- Al1 In1 O3(112̄0) surface (R3c), 10.3 Å film: vdW-DF ionisation energy 6.70 eV
- YB6 (Pm-3m), Er substituting for Y, 25% Er: DFT-LDA a 4.043 Å, average nearest-neighbor distance at the 24-coordinate dopant site 2.970 Å, lattice volume change on a per-atom basis 0.186 %
- KNa2N9 (C2/m): DFT (PBEsol) density 1.812 g cm⁻³, average nearest-neighbor distance 1.540 Å, a 6.574 Å, length of lattice vector b 11.42 Å, c-axis length 5.577 Å, β (conventional cell) 112.4 °
- RuPdSi4 (R-3m), In substituting for Si (10-fold site), 1 in 16: DFT (PBE) substitution energy 1.01 eV
- Cr3B4 (Immm): DFT (PBEsol) DOS near E_F (about ±0.2 eV) 0.649 states/eV per atom
- S1 Se1 Te1 Zn3(112̄0) surface (P3m1), 4.1 Å film: DFT (PBE) ionisation energy 5.78 eV
- Al2 As3 Ga1 In3 P3 (P31m): DFT (PBE) density 4.362 g cm⁻³, average nearest-neighbor distance 2.501 Å, a 7.120 Å, c-axis length 6.814 Å, average distance from Ga to its 4 nearest neighbors 2.485 Å, average distance from Al to its 4 nearest neighbors 2.470 Å
- As1 Ga1 In1 P1(010) surface (Cm), 10.2 Å film: HSE06@PBE calculated direct band gap 1.767 eV